First-principles data

Calculations on In₇Ga₂Sn₂ (space group C2/m) with r²SCAN yield a volume per atom of 25 Å³ per atom.
With r²SCAN, we obtain for Li₃InAs₂ (space group Ibam) a volume per atom of 20 Å³ per atom.